Simulation summary

## NaPt2Sb2 (space group P4/nmm)
r²SCAN results
magnetization M: 0.00 μB/atom

## tungsten iridium boride W2IrB7 (space group P-6m2)
r²SCAN results
magnetization M: 0.00 μB/atom